Computed values

| crystal | space group | theory | electronic DOS in a window of about ±0.2 eV centered on the Fermi energy [states/eV per atom] |
|---|---|---|---|
| TaNb4CN4 | P3m1 | revPBE | 0.308 |